perovskite cadmium metastannate was studied in r2SCAN, where its bulk modulus B equals 186 GPa. As measured, CdSnO3 (phase not stated) has a bulk modulus of 185 GPa. Cu4YZn2 in I4/mmm was studied in r2SCAN, where its bulk modulus B equals 114 GPa. Within PBEsol, BNbW in Cmcm is found to have a bulk modulus B of 297 GPa. Within r2SCAN+rVV10, La6N5 in C2/m is found to have a bulk modulus B of 94 GPa. Ni12Ga3Sn in Im-3m was studied in r2SCAN, where its bulk modulus B equals 197 GPa. lithium magnesium germanate in Pmn21 was studied in r2SCAN, where its bulk modulus B equals 91 GPa. Ga9La3Mg2 in Immm was studied in PBEsol, where its bulk modulus B equals 69 GPa. Within r2SCAN, B2 AlSc in Pm-3m is found to have a bulk modulus B of 82 GPa. Ga3Zr2 in Fdd2 was studied in r2SCAN+rVV10, where its bulk modulus B equals 125 GPa. Ba2InSe5Sm in Cmc21 was studied in r2SCAN+rVV10, where its bulk modulus B equals 40 GPa. Within r2SCAN+rVV10, BaSe3Ta in P63/mmc is found to have a bulk modulus B of 53 GPa. AsCuIn2S2 in I-4m2 was studied in r2SCAN+rVV10, where its bulk modulus B equals 70 GPa. AsBaBiZn in I4/mmm was studied in r2SCAN+rVV10, where its bulk modulus B equals 47 GPa. Within r2SCAN, cesium lithium chromate in F-43m is found to have a bulk modulus B of 39 GPa. Within r2SCAN, ilmenite NaBiO3 in R-3 is found to have a bulk modulus B of 68 GPa. rhombohedral Fe17Y2 was studied in r2SCAN, where its bulk modulus B equals 138 GPa. SnGeTe3 in P-31m was studied in r2SCAN+rVV10, where its bulk modulus B equals 28 GPa. Within r2SCAN+rVV10, Lu3NiRhIn4 in P-6 is found to have a bulk modulus B of 94 GPa. Na12Hg in Im-3 was studied in r2SCAN, where its bulk modulus B equals 9 GPa. Within r2SCAN+rVV10, Sc2Se2Te in Fddd is found to have a bulk modulus B of 51 GPa. Within PBEsol, AuCaP in P63/mmc is found to have a bulk modulus B of 78 GPa. BeF6KY in P21/m was studied in r2SCAN, where its bulk modulus B equals 53 GPa. Within PBEsol, Ag6Zn7 in I4/mmm is found to have a bulk modulus B of 115 GPa. Pb in Fm-3m was studied in r2SCAN, where its bulk modulus B equals 44 GPa. In the lab, it shows a bulk modulus of 43 GPa (298 K, isothermal).